DFT results

When Sn2Ge13Si (space group P3m1) is calculated with r2SCAN, the unit-cell edge length a is 4.074 Å, the cell length c is 26.81 Å, the crystal density is 5.212 g/cm^3, the avg. NN distance rNN is 2.472 Å, the shortest Si–neighbor distance in the first coordination shell is 2.428 Å and the first-shell Si bond distance (max.) is 2.469 Å.
We ran PBEsol on Ru2Co3PtAl2 (space group Pmmm) (remark: doubtful: it relaxed to a cell whose proportions differ from the given one's by over 8%) and found that its E_f is -0.2 eV per atom.